## Sn2Cd2Ni3 in C2/m
MACE-MPA-0 (machine-learned potential) results
mean atomic volume: 18.2 A^3/atom

## NiIrSi2 in Pmc2_1, (010) surface, 6.0 Å film
MACE-MPA-0 (machine-learned potential) results
surface energy σ: 2.39 J m⁻²